PBEsol run on LiPdH (P4/mmm), neutral H monovacancy, 48 atoms per supercell, pure elements as reference finished: formation energy = 0.43 eV
PET-OMat-S (machine-learned potential) run on GdCo2Si2 (I4/mmm), neutral Co-on-Si antisite, 40-atom cell, from the pure elements finished: formation energy = 2.16 eV
r2SCAN run on Ti₄RuNi₃Si₄ (Pm), neutral Ru-on-Ti antisite (site 1 of 4), 24 atoms per supercell, pure elements as reference finished: formation energy = 0.86 eV
SOGGA run on Cs₄AuBr₃ (Cmmm), neutral Br monovacancy (site 2 of 2), 32 atoms per supercell, pure elements as reference (remark: doubtful: it includes the strain energy of another functional's geometry) finished: formation energy = 3.90 eV
r2SCAN run on Mn₂IrAl (F4̄3m), neutral Mn-on-Ir antisite, 32 atoms per supercell, pure elements as reference finished: formation energy = 2.36 eV
r2SCAN+SOC run on Nb₃As₂P (Imm2), neutral Nb monovacancy (site 2 of 4), 36 atoms per supercell, pure elements as reference (remark: doubtful: it includes the strain energy of another functional's geometry) finished: formation energy = 4.36 eV
r2SCAN run on Ti₄InSbN₂ (P6̄m2), neutral In-on-Sb antisite, 32 atoms per supercell, pure elements as reference finished: formation energy = -0.06 eV
PBEsol run on SnGe₂Si₉ (Cm), neutral F in an interstitial position, 36 atoms per supercell, pure elements as reference finished: formation energy = -1.84 eV